Computed values

| Crystal | Space group | System | Theory | Remark | Result |
|---|---|---|---|---|---|
| hydroxylated monoclinic HfO₂(1̄11) surface (2.3 terminal OH/nm², 2.3 bridging OH/nm²) | - | Cl atom (bonded to Hf of the surface; accepting an H bond from O) of reacted SiCl4 (split into Cl3Si (on Hf and O) and Cl (on Hf)), coverage 0.76 per nm² | r²SCAN on r²SCAN+rVV10 geometries | other products may be lower | ground-state Bader charge of Cl -0.72 e; Bader charge of Cl with the core hole (hole charge included) 0.04 e; number of electrons gained by the adsorbate on core-hole formation from Bader analysis, which overestimates the charge transfer 0.20 |
| a-InGaZnO (In:Ga:Zn = 2:1:1) | - | O atom (bonded to 1 In and 2 Ga; 3.26 Å from the defect) at interstitial H (charge -1; as H on metal; nearest metals Ga at 1.6 Å, In at 2.1 Å, Ga at 2.9 Å, Ga at 3.3 Å and Ga at 3.7 Å) | HSE06 on r²SCAN geometries | such values missed their lab check; a learned potential made the glass; usually not the lowest form at this charge; includes a lasting rearrangement of the glass | ¹⁷O quadrupolar coupling constant C_Q 4.85 MHz |
| hydrogen interstitial impurity at the Σ3 (112)[11̄0] symmetric tilt grain boundary of CsCl-type IrAl | - | one solute atom per 0.88 nm² | r2SCAN meta-GGA | not checked against measurements | Rice-Wang ΔW_sep per solute, no solute migration to a better surface site after cleavage (< 0 embrittling) -1.30 eV; change in ideal work of separation per area, solute remaining where cleavage leaves it -0.24 J m-2; free-surface segregation energy of an interstitial solute in bulk IrAl, solute at its post-cleavage position without relocation (negative if favourable) -2.35 eV |
| N_O in amorphous Ga-Zn oxide (Ga:Zn = 1:5) | - | - | r2SCAN meta-GGA | a learned potential made the glass; not checked against measurements, and a related check on crystals missed | standard deviation of the (+1/-1) charge transition level over sites 0.33 eV; intersite standard deviation of the height of the (+1/-1) level above the top of the valence band 0.35 eV |
| Ru(0001) with 4.0 F/nm² on the terrace | - | etch step *RuO + *F → RuOF(g) (the Ru is an adatom, and takes F from the terrace), 1.01 nm² cell | RPBE//r²SCAN+rVV10 | not checked against measurements; a structure isn't fully relaxed; its electronic state is in doubt | reaction energy with the adsorbed products as the final state 0.04 eV |
| SiO2 on Si0.75Ge0.25(001) strained to Si | - | Si dangling bond (backed by two Si and one Ge, a model of the Pb1 centre) near the interface, 1.0 Å into the Si0.75Ge0.25 from interface 1, total charge 0, reaction: Si• + HF → Si-F + H | r²SCAN+rVV10 | one path at one site in one model; a route with other bond changes is lower; an end point may not be fully relaxed; more than one step, with one saddle converged; the path dips below its start; not checked against measurements | barrier for the forward reaction 1.76 eV |
| CaSi₂ (calcium disilicide) | R3̄m, #166 | N at an interstitial site | DFT (PBEsol) | not checked against measurements | formation energy above that of the most favorable N site, at the Ca-rich extreme where the formation energy of a native defect falls to zero 0.00 eV; formation energy above that of the most favorable N site, at the Si-rich extreme where the formation energy of a native defect falls to zero 0.00 eV; E_f − E_f,min for N sites at mid-range chemical potentials 0.00 eV |
| one Li atom on free-standing graphene with a six-atom hole (one ring) whose 6 rim atoms are replaced by N | - | - | r²SCAN+rVV10 | not checked against measurements; the atom falls into the opening, which then holds it; leaving the opening costs more | activation energy for penetration of the sheet from the site where it lands 0.00 eV |
| dried a-SiO₂ with strained, exposed Si sites and 1.4 free OH/nm² | - | reaction O-H* + Ru(tmm)(CO)3 → O-Ru(CO)3(tmm·H)* (Ru(tmm)(CO)3 = tricarbonyl(trimethylenemethane)ruthenium) at a full inhibitor layer of aniline (bound by aniline → C6H6N* + H*; 1.4 per nm²), 1.45 nm² cell, gas at 10 Pa | transition-state theory on optB88-vdW//r²SCAN+rVV10 | not checked against measurements; a higher saddle may lie on the way; an unconfirmed saddle; one patch of a glass that a learned potential made; the slab has a lower form; with estimated vibrations | Arrhenius activation energy Ea with the adsorbed state as initial state, T = 250 °C 1.12 eV; log10(k/s⁻¹) from the adsorbed state at 250 °C 1.7; log10 of the rate constant of the reverse reaction in s⁻¹ at 250 °C 2.7; log10 of the site-normalized forward reaction rate in s⁻¹ at 250 °C, treating the reaction as irreversible -4.5 |
| SiMe3(NMe2) adsorbed on bare β-Mo2N(001) | - | coverage 0.69 per nm², intact | r²SCAN+rVV10 | the surface is metastable, as it has a lower form | shortest N-Mo bond length between adsorbate and surface 2.40 Å; maximum change in Si–N bond length upon adsorption 0.075 Å; maximum change in C–N bond length upon adsorption 0.032 Å; maximum change in C–H bond length upon adsorption 0.013 Å |
| atomic F adsorbed on AlN(0001), with three F for every four top Al atoms | - | coverage 1.00 per nm² | HSE06-D3//r²SCAN+rVV10 | not checked against measurements; the slab has an unscreened polarization field; a bond of the surface opens | adsorption energy (negative if bound) -2.61 eV; adsorption energy relative to ½ F₂ -1.83 eV |
| splitting of a free CClBr₂I molecule into neutral CClBr₂ and I fragments | - | - | ωB97M-V//ωB97X-D3(BJ) | not checked against measurements | D_0 1.59 eV |
| SiO₂ on (001) silicon (model 2) | - | Si atom (bonded to 2 O at 1.60 to 1.62 Å, 1 N at 1.72 Å and 1 Si at 2.39 Å; bonded to the added N; 0.6 Å into the Si from the interface) at a regular Si-Si bond with added H and NH2 (charge 0; 0.4 Å into the Si from the interface) in a stack | r²SCAN ΔSCF on HSE06 geometries | atoms' shifts narrowly missed their lab check; one small model of the interface; the frozen core made Si's shifts 12% too large in test molecules | Si 2p CLS vs. the average BE inside defect-free Si 2.17 eV |
| the gas-phase abstraction RhCl3 + H → RhCl2 + HCl | - | - | r²SCAN-D4//ωB97X-D3(BJ) | the same calculation in ωB97M-V missed its lab check on transition metals' reaction enthalpies; a ground state's spin is unsure | reaction enthalpy ΔHr (298 K) -203.7 kJ mol⁻¹ |
| aqueous cleavage of the Si-Si bond of SiH-Si across the dimer of a nine-atom cage cut from Si(100) and capped with H (a cluster model of silicon) by F⁻ | - | 3 further explicit waters, etchant at 1 mol/L, associative path | LC-ωPBE-D3(BJ)/SMD//B3LYP-D4 | this method missed its lab check | ΔG(separated reactants → reactant complex) at 25 °C 31.7 kJ mol⁻¹; first transition-state free energy referenced to the reactants at infinite separation (silicon–fluorine bond formation, 25 °C) 80.1 kJ mol⁻¹; free-energy difference at 25 °C (first intermediate, an adduct, minus separated reactants) 64.5 kJ mol⁻¹; free energy of intermediate 2, with the bond cleaved and a new group on the centre, relative to the isolated reactants at 25 °C 82.9 kJ mol⁻¹; G_rel of intermediate 3 (bond cleaved, new substituent on the central atom, 25 °C, zero at isolated reactants) 96.4 kJ mol⁻¹; fourth transition-state free energy with respect to infinitely separated reactants (hydrogen transfer, 25 °C) 101.3 kJ mol⁻¹ |
| gaseous AlMe3(py)⁺ | - | doublet, cation of: trimethyl(pyridine)aluminium | ωB97X-D3(BJ) | - | highest Hirshfeld spin population on one methyl ligand 0.78; Hirshfeld spin population on the pyridine ligand 0.01 |